Calculated properties

hybrid DFT (HSE06) predicts that V₂WSi₆ [C222, no. 21] has a lowest ω_opt(Γ) (< 0 if imaginary) of 170.6 cm⁻¹.